Simulation summary

Crystal & Case & Theory & Remark & Standard Gibbs free energy change at 25 °C [kJ mol⁻¹] \\
\hline
the aqueous conversion of [Ru(C6H4O2)(H2O)4] (octahedral, singlet, ligand bound by 2 phenolic O) to [Ru(C6H5O2)(OH)(H2O)4] (octahedral, singlet, ligand bound by 1 phenolic O, protonated at phenolic O) & balanced by liquid water; ligand, in any protonation state: catecholate & r2SCAN-D4/SMD//B3LYP-D4 with no outer waters & not checked against measurements & 32.0 \\
aqueous conversion of [Ni(HO2)3(H2O)3]⁻ (octahedral, triplet, ligand bound by 3 O, protonated at O ×3) to [Ni(HO2)2(H2O2)(OH)(H2O)2]⁻ (octahedral, triplet, ligand bound by 2 O and 1 OH, protonated at O ×3 and coordinated O) & balanced by liquid water; ligand, in any protonation state: peroxide & r2SCAN-D4/SMD//B3LYP-D4 with no outer waters & not checked against measurements & 4.0 \\
aqueous conversion of [La(C2H3O2)(H2O)8]²⁺ (tricapped trigonal prismatic, singlet, ligand bound by 1 carboxyl O) to [La(C2H3O2)(H2O)7]²⁺ (tricapped trigonal prismatic, singlet, ligand bound by 2 carboxyl O) & balanced by liquid water; ligand, in any protonation state: acetate & PBE0-D3(BJ)/SMD//B3LYP-D4 with no outer waters & not checked against measurements & -5.1 \\
aqueous conversion of [Sn(C2H4NO2)(H2O)2]⁺ (seesaw, singlet, ligand bound by 1 amine N and 1 carboxyl O) to [Sn(C2H5NO2)(OH)(H2O)]⁺ (trigonal pyramidal, singlet, ligand bound by 1 carboxyl O, protonated at amine N) & balanced by liquid water; ligand, in any protonation state: glycinate & ωB97M-V/SMD//B3LYP-D4 with 12 explicit outer waters and a learned potential's vibrations & not checked against measurements; unsure by about 10 kJ/mol & 9.0 \\